First-principles data

the aqueous cleavage of the Si-Si bond of Si(OH)3-SiH3 (a cluster model of silicon) by two HF (3 further explicit waters, etchant at 1 mol/L, its parts already together, associative path) was studied in DLPNO-CCSD(T)/CBS//B3LYP-D4 plus ωB97M-V/SMD solvation (remark: this method missed its lab check; the change with temperature is unreliable), where its common logarithm of the transition-state theory (TST) rate per bond per second with 1 molar pre-associated etchant at 80 °C equals -1.6.